| Formula | Space group | Functional | O 2p electron count per atom (filled states) | DOS-weighted average of E − E_VBM over occupied O 2p states [eV] |
|---|---|---|---|---|
| monoclinic BiP3O9 | P2_1/c, no. 14 | r2SCAN | 5.0 | -3.05 |